DFT results

Fe2IrBr8 in Cm by r2SCAN+U+rVV10 -> distance to the next valence band of its spin 0.03 eV
Y3Ti3O8Se2 in P21/m by r2SCAN+U -> distance to the next valence band of its spin 0.65 eV
triclinic CuWO4 in P-1 by r²SCAN -> distance to the next valence band of its spin 0.03 eV
monoclinic K3Ba2UO6 in C2/m, monoclinic by r2SCAN+U -> distance to the next valence band of its spin 1.40 eV, distance to the valence top of the other spin 1.41 eV
Rb2BaIrO5 in Immm by r²SCAN -> distance to the next valence band of its spin 0.15 eV
monoclinic RbBiMnSe3 in P21/m, monoclinic by r2SCAN+rVV10 -> distance to the next valence band of its spin 0.00 eV
Tl3Ac2UTe6 in C2/m by r2SCAN+rVV10 -> distance to the next valence band of its spin 0.00 eV
Cs2MnInCl6 in R-3m by r2SCAN+U+rVV10 -> distance to the next valence band of its spin 0.54 eV